First-principles data

ωB97X-D3(BJ) run on gaseous AlCl3(thf)⁻, doublet, in loosely held pieces, anion of: trichloro(tetrahydrofuran)aluminium (remark: the ion is at best metastable) finished: shortest aluminum–chlorine distance = 2.191 Å, distance between Al and O = 5.510 Å